First-principles data

Task: estimate the r²SCAN result for the (110) Pd3 Rh1 Sc4 surface (P4/mmm, #123) (film 4.5 angstroms in thickness).
Answer: average nearest-neighbour interatomic distance 2.647 Å, slab thickness between the outermost nuclei 2.362 Å and separation of the closest pair of atoms 2.606 Å

Q: What does vdW-DF2 give for a freestanding sheet of Br1 H1 I1 Y1 (remark: doubtful)?
A: The CBM depth below vacuum is 2.95 eV.

Q: What does r²SCAN give for Ca4 Mg1 (I4/m, #87)?
A: The theoretical electronic band gap is 0.00 eV.

Task: estimate the r2SCAN+D3(BJ)-ATM result for Pd1 Zn8 (I4/mmm, #139).
Answer: DOS within ~0.4 eV of E$_{F}$ 0.239 states/eV per atom

Task: estimate the HSE06 result for a gold atom occupying a silver lattice site (site 3 of 3) in Ag1 Al1 (P3m1, #156) (x_Au = 8.33%).
Answer: DOS within ~0.4 eV of E$_{F}$ 0.241 states/eV per atom

Q: What does r²SCAN give for the neutral lanthanum vacancy (site 3 of 4) in La9 Sc1 Sn2 (P4/mmm, #123) (24 atoms per supercell)?
A: The mean outward relaxation of the nearest neighbours around the defect is -0.173 Å and the maximum atomic displacement in the host lattice is 0.593 Å.

Task: estimate the MACE-MPA-0 (machine-learned potential) result for Mo2 Ta5 (I4/mmm, #139).
Answer: isotropic shear modulus μ (Hill approximation) 58.02 GPa, Young's modulus E in the Hill approximation 160.8 GPa, elastic stiffness coefficient c$_{11}$ 370.9 GPa, elastic stiffness coefficient c$_{12}$ 178.5 GPa, elastic stiffness coefficient c$_{13}$ 170.0 GPa and elastic stiffness coefficient c$_{33}$ 332.8 GPa

Task: estimate the PBEsol result for Se substituting for Br in RbZn2BO3Br2 (R32) (1 in 8).
Answer: net spin magnetisation per cell 1 Bohr magnetons and largest on-site spin moment 0.499 Bohr magnetons

Q: What does r²SCAN give for the (100) surface of VPt7 (I4/mmm) (9.7 Å film)?
A: The average nearest-neighbour interatomic distance is 2.669 Å, the slab thickness between the outermost nuclei is 7.714 Å and the separation of the closest pair of atoms is 2.566 Å.

Task: estimate the N12 result for a lead atom occupying a silicon lattice site in Au3 Ba1 Si1 (P2$_{1}$/m, #11) (1 in every 6 substituted) (remark: doubtful: it includes the strain energy of another functional's geometry).
Answer: substitutional energy 1.38 eV

Q: What does r²SCAN give for the (001) monoclinic MnGeO$_{3}$ surface (film 5.2 angstroms in thickness) (remark: not the ground state)?
A: The surface energy σ is 0.99 J m⁻².

Task: estimate the SevenNet-l3i5 (machine-learned potential) result for Ca5 Ir3 O6 S6 (P$\bar{6}$2m, #189).
Answer: isotropic shear modulus μ (Hill approximation) 18.94 GPa, Young's modulus E in the Hill approximation 51.75 GPa, elastic stiffness coefficient c$_{11}$ 65.53 GPa, elastic stiffness coefficient c$_{12}$ 57.01 GPa, elastic stiffness coefficient c$_{13}$ 44.19 GPa and elastic stiffness coefficient c$_{33}$ 201.7 GPa